Computed values

formula & space group & case & method & remark & highest Γ-point phonon frequency [cm^-1] \\
\hline
Mg$_4$PbSe$_2$Te$_3$ & No. 12 & - & PET-MAD-S 1.6 (machine-learned potential) & without LO-TO splitting & 246 \\
Au$_2$BaGa$_2$ & No. 139 & +0.75% uniaxial strain along [001] & DFT-r2SCAN & without LO-TO splitting & 162 \\